First-principles data

PBEsol ΔSCF on r2SCAN+rVV10 geometries gives an F atom (bonded to Xe, and to Hf of the surface) of intact adsorbed XeF2 on bare monoclinic HfO2(-111) (coverage 0.76 per nm²) (remark: its lab check passed, but had no case like this; at best metastable, as a reacted form is lower; less sure, as electrons probably drifted into a level that the hole pulls down) a BE(F 1s) relative to E_vac of the surface prior to adsorption (single-line experimental calibration) of 690.91 eV.